## HfS2 (P-3m1), 1T polytype, in tension along [10-10], other stresses relaxed
r²SCAN+rVV10 results
remark: past the first instability in r2SCAN+rVV10
lowest normal-mode frequency of a small supercell at tensile strain ε = 15% (centre-of-mass translations omitted, negative for an unstable mode): -1.32 THz
lowest normal-mode frequency of a small supercell at tensile strain ε = 17.5% (centre-of-mass translations omitted, negative for an unstable mode): -2.33 THz
lowest normal-mode frequency of a small supercell at tensile strain ε = 20% (centre-of-mass translations omitted, negative for an unstable mode): -3.14 THz

## AlCTi$_2$ (P6$_3$/mmc), MAX phase, uniaxial tension along [2-1-10], all other stress components relaxed
r²SCAN results
lowest normal-mode frequency of a small supercell at tensile strain ε = 20% (centre-of-mass translations omitted, negative for an unstable mode): 1.83 THz

## PtAl2 (Fm-3m), fluorite-type structure, in uniaxial strain normal to (111), lateral lattice held
r²SCAN results
lowest normal-mode frequency of a small supercell at tensile strain ε = 18% (centre-of-mass translations omitted, negative for an unstable mode): 0.79 THz

## ruthenium (Fm-3m), biaxial tension, ε$_{xx}$ = ε$_{yy}$, σ$_{zz}$ = 0, z ⊥ (111)
r²SCAN results
remark: run without spin, though a magnetic state lies lower at the highest stress; past the first instability in r2SCAN
lowest phonon frequency at 4% biaxial strain (small-supercell wavevectors, translational modes excluded, negative if imaginary): -2.35 THz
lowest phonon frequency at 8% biaxial strain (small-supercell wavevectors, translational modes excluded, negative if imaginary): -5.23 THz
lowest phonon frequency at 12% biaxial strain (small-supercell wavevectors, translational modes excluded, negative if imaginary): -6.61 THz

## zinc oxide (P6$_3$mc), wurtzite-type, uniaxial tension along [0001] superimposed on a constant 8 GPa hydrostatic pressure, other stresses relaxed, stress and strain excluding the hydrostatic preload
r²SCAN results
lowest normal-mode frequency of a small supercell at tensile strain ε = 22.5% (centre-of-mass translations omitted, negative for an unstable mode): 2.06 THz

## ZrN (Fm-3m), in uniaxial strain normal to (110), lateral lattice held
r²SCAN results
lowest normal-mode frequency of a small supercell at tensile strain ε = 12% (centre-of-mass translations omitted, negative for an unstable mode): 1.39 THz
lowest normal-mode frequency of a small supercell at tensile strain ε = 15% (centre-of-mass translations omitted, negative for an unstable mode): 0.28 THz

## gallium antimonide (F-43m), tensile axis ∥ [210], all other σ$_{ij}$ = 0
r²SCAN results
lowest normal-mode frequency of a small supercell at tensile strain ε = 20% (centre-of-mass translations omitted, negative for an unstable mode): 1.48 THz

## HfSi2 (Cmcm), C49 structure, axes c < a < b, in shear on (100) along [001], other stresses relaxed
r²SCAN results
lowest vibrational frequency of a small supercell strained 7% in shear (rigid translations removed, imaginary shown as negative): 2.89 THz
lowest vibrational frequency of a small supercell strained 10.5% in shear (rigid translations removed, imaginary shown as negative): 2.56 THz

## CoAl (Pm-3m), in biaxial tension in (100), equal strains in the plane, free along its normal
r²SCAN results
remark: run without spin, though a magnetic state lies lower at the highest stress
lowest phonon frequency at 4% biaxial strain (small-supercell wavevectors, translational modes excluded, negative if imaginary): 4.99 THz

## tantalum disilicide (P6$_2$22), C40 structure, uniaxial tension along [0001], all other stress components relaxed
r²SCAN results
lowest normal-mode frequency of a small supercell at tensile strain ε = 10% (centre-of-mass translations omitted, negative for an unstable mode): 2.85 THz
lowest normal-mode frequency of a small supercell at tensile strain ε = 15% (centre-of-mass translations omitted, negative for an unstable mode): 1.69 THz

## titanium disilicide (Fddd), C54-type, b < a < c setting, uniaxial deformation normal to the (010) plane, zero transverse strain
r²SCAN results
remark: past the first instability in r2SCAN
lowest normal-mode frequency of a small supercell at tensile strain ε = 18% (centre-of-mass translations omitted, negative for an unstable mode): -2.17 THz

## hafnium nitride (Fm-3m), under (111)[11-2] shear, all other stress components relaxed
r²SCAN results
lowest vibrational frequency of a small supercell strained 21% in shear (rigid translations removed, imaginary shown as negative): 1.51 THz
lowest vibrational frequency of a small supercell strained 24.5% in shear (rigid translations removed, imaginary shown as negative): 0.29 THz

## WC (P-6m2), WC-type structure, in compression along [2-1-10], other stresses relaxed
r²SCAN results
min. phonon freq. (20% compressive strain, small-supercell q-points, excl. Γ acoustic modes, imaginary if < 0): 3.16 THz

## tantalum trialuminide (I4/mmm), D0₂₂, uniaxial tension along [100], other stresses relaxed
r²SCAN results
remark: past the first instability in r2SCAN
lowest normal-mode frequency of a small supercell at tensile strain ε = 13.8% (centre-of-mass translations omitted, negative for an unstable mode): -0.68 THz